T2-Nb5SiB2: theory against experiment

Band gap
- lab: 0 eV (Mo5SiB2 type (T2 phase), a metal, no gap)
- calculated, PBEsol: 0.00 eV
- calculated, PBE: 0.00 eV
- calculated, r2SCAN: 0.00 eV